Computed values

Q: What does LDA (VWN) give for trigonal Co<sub>5</sub>Rh<sub>3</sub>Ir<sub>2</sub> [P3m1]?
A: The electronic density of states near the Fermi level (within about 0.4 eV) is 1.245 states/eV per atom, the spin polarisation of the electronic states near the Fermi level is -6.54 % and the largest local spin magnetic moment μ<sub>spin</sub> is 1.724 μ_B.

Task: estimate the HSE result for W substituting for Mo in TiMoAlN [P63mc] (1 in 8).
Answer: substitution energy E<sub>sub</sub> 0.4 eV

Task: estimate the PBEsol+SOC result for a neutral Fe vacancy in CsFeF4 [P4/nmm] (24-atom cell) (remark: not the ground state).
Answer: total spin moment per cell 13.95 μ_B, largest local spin magnetic moment μ<sub>spin</sub> 4.133 μ_B and maximum magnitude of the site-projected orbital moment 0.013 μ_B

Q: What does r²SCAN give for monoclinic In<sub>5</sub>P<sub>2</sub>As<sub>2</sub>Sb [Cm]?
A: The ΔE<sub>f</sub> is -0.3 eV/atom.

Task: estimate the vdW-DF2 result for monoclinic HgCd<sub>3</sub>S<sub>3</sub>Se [Cm] (remark: doubtful: it includes the strain energy of another functional's geometry).
Answer: ΔE<sub>f</sub> -0.5 eV/atom

Task: estimate the GGA-PBEsol result for a neutral silver vacancy defect (VAg) in hexagonal AgPd<sub>3</sub>Ca<sub>2</sub> [P6<sub>3</sub>/mmc] (36-atom supercell).
Answer: electronic density of states near the Fermi level (within about 0.4 eV) 0.412 states/eV per atom

Q: What does HSE give for Pd substituting for Ta in θ-TaN [P-6m2] (25% Pd)?
A: The electronic density of states near the Fermi level (within about 0.4 eV) is 0.224 states/eV per atom.

Q: What does HSE give for the (001) surface of ZrPtPd2 [Cmcm] (6.9 Å film)?
A: The calculated energy band gap is 0.0 eV.

Q: What does GGA-PBEsol give for the (010) surface of PtSbSe [Pmn21] (15.5 Å film)?
A: The surface energy is 1.3 J m-2.

Task: estimate the r²SCAN result for tetragonal Ni<sub>8</sub>TiHf [P4/m].
Answer: volume 12 Å^3/atom

Task: estimate the DFT-LDA result for a neutral cadmium vacancy defect (VCd) (site 2 of 2) in monoclinic Zn<sub>4</sub>Cd<sub>2</sub>MgO<sub>7</sub> [Cm] (42-atom supercell).
Answer: calculated widest DOS gap near the Fermi level E<sub>F</sub> 0.877 eV and calculated energy of the lowest unoccupied state relative to the highest occupied state 0.000 eV

Q: What does GGA-PBEsol give for Pb6Sn6S8Te3Se [Cm]?
A: The ΔE<sub>f</sub> is -0.5 eV/atom.

Q: What does RS-DDH give for phosphorus incorporated on the oxygen sublattice (PO) (1-fold site) in orthorhombic ZnSeO<sub>3</sub> [Pnma] (8.33% P-doped)?
A: The calculated widest DOS gap near the Fermi level E<sub>F</sub> is 2.427 eV, the calculated energy of the lowest unoccupied state relative to the highest occupied state is 2.427 eV, the total spin moment per cell is 1 μ_B and the largest local spin magnetic moment μ<sub>spin</sub> is 0.362 μ_B.

Task: estimate the r²SCAN result for silicon incorporated on the phosphorus sublattice (SiP) in chalcopyrite CdGeP<sub>2</sub> [I-42d] (6.25% Si-doped).
Answer: unit-cell parameter a 5.772 Å, c-axis length 10.85 Å, mean dopant-site bond length (CN = 4) 2.490 Å and ΔV<sub>atom</sub>/V<sub>atom</sub> 0.562 %

Task: estimate the GGA-PBEsol result for a neutral copper vacancy defect (VCu) in triclinic Zn<sub>10</sub>Cu<sub>2</sub>La [P-1] (26-atom simulation cell, with respect to the elemental phases).
Answer: defect formation enthalpy ΔH<sub>f</sub> 1.2 eV

Q: What does GAM give for a neutral N vacancy in Ac2NOCl [P3m1] (30-atom cell)?
A: The total spin moment per cell is 1 μ_B and the largest local spin magnetic moment μ<sub>spin</sub> is 0.051 μ_B.